Computed values

tetragonal Ba$_{2}$RuRhSi$_{2}$ (#115) | DFT-r2SCAN (remark: doubtful: it relaxed to a cell whose proportions differ from the given one's by over 8%) | bulk modulus B 28 GPa